Q: What does r2SCAN give for Zn substituting for Cu in BaCu2O2 (I41/amd) (1 in 12)?
A: The unit-cell edge length a is 5.771 angstrom, the c-axis length is 10.01 angstrom, the ⟨dNN⟩ (dopant site, 2-fold coordination) is 1.904 angstrom and the per-atom volume change ΔV/V0 is 1.159 %.

Q: What does r2SCAN give for Pb incorporated on the Ti sublattice in Ti2VO5 (C2/c) (site fraction 1/8)?
A: The unit-cell edge length a is 10.25 angstrom, the b-axis lattice constant is 5.104 angstrom, the c-axis length is 7.099 angstrom, the ⟨dNN⟩ (dopant site, 6-fold coordination) is 2.425 angstrom and the per-atom volume change ΔV/V0 is 3.761 %.